At the DFT-r2SCAN level, CoNiZn2 in I4/mmm shows a formation energy of -0.11 eV per atom.
According to r2SCAN+U, red-phase NaCoPO$_4$ in P2$_1$/c, No. 14 has a formation energy of -2.23 eV per atom.
According to DFT-r2SCAN, Rb3NaBe2H8 in P-3m1 has a formation energy of -0.34 eV per atom.
At the r2SCAN+U+rVV10 level, BiCrCl$_6$ in C2, No. 5 shows a formation energy of -1.26 eV per atom.
According to DFT-r2SCAN, TiMoC$_2$ in R$\bar{3}$m, No. 166 has a formation energy of -0.52 eV per atom.
According to r2SCAN+rVV10, C17H13N3O in P-1 has a formation energy of 0.03 eV per atom.
According to r2SCAN+rVV10, CsNaMoS$_4$ in P2$_1$/m, No. 11 has a formation energy of -1.06 eV per atom.
According to r2SCAN+rVV10, CaGa$_2$Te$_4$ in I422, No. 97 has a formation energy of -0.79 eV per atom.
According to r2SCAN+rVV10, CeAg2CuCl8 in P-1 has a formation energy of -1.35 eV per atom.
According to DFT-r2SCAN, ZrCoAl$_5$ in P4/mmm, No. 123 has a formation energy of -0.49 eV per atom.
At the DFT-r2SCAN level, La$_2$PdCu$_3$Sb$_4$ in P$\bar{4}$m2, No. 115 shows a formation energy of -0.68 eV per atom.
According to DFT-r2SCAN, Fe$_3$B$_2$ in Immm, No. 71 has a formation energy of -0.17 eV per atom.
According to DFT-r2SCAN, CrNi$_2$Ru in Pmmn, No. 59 has a formation energy of 0.05 eV per atom.
At the DFT-r2SCAN level, SrHf$_2$F$_{11}$ in Ibam, No. 72 shows a formation energy of -3.76 eV per atom.
At the r2SCAN+U+rVV10 level, Rb2MoBr5Cl in Fmm2 shows a formation energy of -1.39 eV per atom.
According to r2SCAN+rVV10, BaAgBiCl$_6$ in P$\bar{3}$1c, No. 163 has a formation energy of -1.63 eV per atom.